Calculated properties

We ran TPSS on monoclinic Ru6Al4SiGe (C2/m) and found that its computed electronic band gap is 0.00 eV.
When monoclinic Pt3AgCu4 (P2/m) is calculated with WC (remark: doubtful: it includes the strain energy of another functional's geometry), the formation energy per atom is -0.07 eV atom⁻¹.
We ran LDA on hexagonal Hf4AlC3 (P63/mmc) (at the lattice parameters of Hf4InC3) and found that its computed electronic band gap is 0.00 eV.
We ran vdW-DF on trigonal Hf3S2Se2Te2 (P3m1) and found that its average volume per atom is 28.7 Å^3/atom.
We ran GGA-PBEsol on trigonal KCrTeO6 (P312) (at p = 5 GPa) and found that its net spin moment is 0.11 Bohr magnetons per atom.
We ran LDA on trigonal Pt3TeSSe4 (P3m1) (remark: doubtful: it relaxed to a cell whose proportions differ from the given one's by over 8%) and found that its average volume per atom is 19.4 Å^3/atom.
We ran r²SCAN on trigonal BaPb2Te3 (P-3m1) (biaxially strained by -1% in the (0001) plane) and found that its effective mass of electrons is 0.21 m_0.
When cubic Nb6GaSn (Pm-3) is calculated with r²SCAN, the mean density of states in a window of roughly ±0.2 eV centred on E_F is 1.457 states/eV per atom.
We ran HSE on orthorhombic CrCo2B4 (Immm) and found that its computed electronic band gap is 0.00 eV.
We ran GGA-PBEsol on monoclinic Mg4Hg4TeSSe6 (Cm) and found that its crystal density is 5.724 g/cm^3, its average nearest-neighbour interatomic distance is 2.592 Å, its unit-cell edge length a is 27.92 Å, its b-axis length is 4.301 Å, its lattice parameter c is 7.436 Å and its β (conventional cell) is 94.99 °.
When triclinic Sb3As5O14 (P-1) is calculated with SevenNet-l3i5+D3(BJ) (machine-learned potential), the average volume per atom is 13.4 Å^3/atom.
We ran EAM (force field) on orthorhombic ZrAgAl (Imma) (remark: without LO-TO splitting) and found that its highest optical phonon frequency at Γ is 374 1/cm.